CaCdF4 in No. 129 was studied in DFT (LDA), where its electron effective mass m* equals 0.61 mₑ. Within DFT-PBE, AlSc3O6 in R3 (+1.5% uniaxial strain along [0001]) (remark: doubtful) is found to have an electron effective mass m* of 2.61 mₑ. NaAlTe2 in No. 140 (at 1 GPa) was studied in DFT-r2SCAN, where its electron effective mass m* equals 0.30 mₑ. rhombohedral ScCuO2 (shear strain of +1.5% between the [11-20] and [1-100] directions) was studied in DFT-PBEsol (remark: doubtful), where its electron effective mass m* equals 0.65 mₑ. Within DFT-PBE, Ba2ZrPbO6 in No. 123 (remark: doubtful: the gap is so narrow that the bands may be inverted) is found to have an electron effective mass m* of 0.18 mₑ. Within rev-vdW-DF2, InGa3S4 in No. 156 (+2% biaxial strain parallel to (0001), zero out-of-plane strain) is found to have an electron effective mass m* of 0.16 mₑ. BaB2ZrO6 in No. 148 was studied in PW91, where its electron effective mass m* equals 1.33 mₑ. Within DFT-PBE, ZrSi2O6 in No. 21 (at 4 GPa) is found to have an electron effective mass m* of 0.59 mₑ. Within PBE+rVV10L, lutetium niobate in No. 115 (remark: doubtful) is found to have an electron effective mass m* of 0.62 mₑ. Pb2BiNbO6 in No. 25 (at 2 GPa) was studied in r2SCAN+rVV10, where its electron effective mass m* equals 0.51 mₑ. Si5Ge7N16 in No. 1 was studied in DFT-r2SCAN, where its electron effective mass m* equals 0.36 mₑ. Within PBE+D3(BJ), Al5P3As2 in No. 160 is found to have an electron effective mass m* of 0.33 mₑ. Within DFT-PBE, LiMgAlF6 in No. 149 is found to have an electron effective mass m* of 0.56 mₑ. HfZrSn2S8 in P3m1 (+1.6% biaxial strain in the (0001) plane) was studied in GLLB-SC, where its electron effective mass m* equals 0.64 mₑ. TiGeSi2N4O2 in No. 1 (+2% strain along [010], no Poisson relaxation) was studied in DFT-PBEsol (remark: doubtful), where its electron effective mass m* equals 1.43 mₑ. PbSi5N8 in No. 6 was studied in AM05, where its electron effective mass m* equals 0.62 mₑ. Within DFT-PBE, Mg3ZnS3Se in No. 25 (ε_biax = -1% in the (001) plane) is found to have an electron effective mass m* of 0.23 mₑ. Within r2SCAN+rVV10, Ca2BiNbO6 in No. 25 (remark: doubtful) is found to have an electron effective mass m* of 2.35 mₑ. MgCdZnO3 in No. 156 (+1.5% strain along [1-100], no Poisson relaxation) was studied in GLLB-SC, where its electron effective mass m* equals 0.26 mₑ. Within DFT (LDA), a nanosheet of mercuric chloride is found to have an electron effective mass m* of 0.64 mₑ. Within DFT-PBEsol, SnSi2C3 in No. 156 is found to have an electron effective mass m* of 0.31 mₑ. SnWS5 in No. 5 (shear strain of +4.5% between the [010] and [100] directions) was studied in DFT-r2SCAN (remark: doubtful: the cells may differ in a second way, such as a distortion that only some of them made, so their differences needn't come from the stated change), where its electron effective mass m* equals 0.70 mₑ. KScSn2O6 in Pmm2 was studied in DFT-PBE, where its electron effective mass m* equals 0.29 mₑ. Cd2Zn8S8TeSe in No. 6 (+1.5% strain along [100], no Poisson relaxation) was studied in DFT-PBEsol, where its electron effective mass m* equals 0.13 mₑ. HfTi3O8 in No. 12 (shear strain of +1.2% between the [001] and [010] directions) was studied in DFT-r2SCAN (remark: doubtful), where its electron effective mass m* equals 1.00 mₑ. Within DFT-PBE, PbAsO3 in Fm-3m is found to have an electron effective mass m* of 0.23 mₑ. When unstrained TlBr (phase not stated) is measured, the electron mass is 0.525 m_e (polaron mass, at 5 K or lower, cyclotron resonance). Within DFT-PBEsol, thallium bromide in No. 221 (using the TlCl cell parameters) (remark: doubtful) is found to have an electron effective mass m* of 0.25 mₑ. Within DFT-PBEsol, H2CdGeO4 in No. 6 (+1% biaxial strain parallel to (001), zero out-of-plane strain) is found to have an electron effective mass m* of 0.25 mₑ. Mg2ZnO3 in No. 164 was studied in BLYP, where its electron effective mass m* equals 0.33 mₑ. Within AM05, matlockite-type BaFCl in P4/nmm (+1% uniaxial strain along [110], other dimensions held) is found to have an electron effective mass m* of 0.56 mₑ. When unstrained TiO2 (anatase, I41/amd) is measured, the electron mass is 1 m_e (approximate). titanium dioxide-II in No. 60 (+3% biaxial strain parallel to (010), zero out-of-plane strain) was studied in GFN1-xTB (tight binding) (remark: doubtful), where its electron effective mass m* equals 3.60 mₑ. GeHf2N4 in No. 11 was studied in DFT-PBEsol, where its electron effective mass m* equals 0.44 mₑ.